{"compound": "monoclinic K₂CdPuS₄", "space_group": "P2/m", "method": "r2SCAN+rVV10 shifted to the HSE06 gap", "computed onset above band gap [eV]": 0.23, "onset of direct absorption at 10 per μm [eV]": 1.90, "direct absorption at 589 nm [per μm]": 8.8, "efficiency of an ideal solar cell 0.5 μm thick by direct absorption [%]": 25.3}
{"compound": "K2AgPbBr6", "space_group": "P21/c", "method": "r2SCAN+rVV10", "electrons per atom (filled shells, K 3p)": 6.0, "band centre from the Fermi level (filled shells, K 3p) [eV]": -12.70, "electrons per atom (filled shells, Ag 4d)": 9.7, "band centre from the Fermi level (filled shells, Ag 4d) [eV]": -3.05, "electrons per atom (filled shells, Pb 6s)": 1.8, "band centre from the Fermi level (filled shells, Pb 6s) [eV]": -7.09}